DFT results

At the rVV10 level, silicon(IV) bromide (space group I-42m, no. 121) (at 4 GPa) shows a lowest optical phonon at the zone centre (negative if imaginary) of 74.56 cm⁻¹.

At the MACE-MPA-0 (machine-learned potential) level, In$_{5}$P$_{2}$As$_{3}$ (space group I-4m2, no. 119) (remark: without LO-TO splitting) shows a top optical phonon of 310 cm⁻¹.

At the PBEsol level, Ga$_{5}$PAs$_{4}$ (space group I-4m2, no. 119) (-0.8% biaxial strain in the (001) plane) shows a lowest optical phonon at the zone centre (negative if imaginary) of 60.06 cm⁻¹.

According to LDA, InGaS$_{2}$Se (space group Cmc2$_{1}$, no. 36) (-0.75% uniaxial strain along [010]) has a volume of 22 Å³ per atom.

According to PBEsol, KNa2POS3 (space group Cm) (+3% biaxial strain in the (001) plane) has a lowest optical phonon at the zone centre (negative if imaginary) of 57.43 cm⁻¹, a mean electronic relative permittivity of 3.477 and a long-wavelength refractive index (mean over directions) of 1.865.

According to LAK, Heusler HfPd$_{2}$In has a computed band gap of 0.0 eV. Measurements on it find a band gap of 0 eV (Heusler, a metal, no gap).

According to rMS-RPBEl, La$_{2}$InGe (space group Fm-3m, no. 225) has a volume of 28 Å³ per atom.

According to vdW-DF, Pd$_{5}$SnSi (space group P4/mmm, no. 123) has a density of states within about 0.2 eV of the Fermi level of 0.176 states/eV per atom.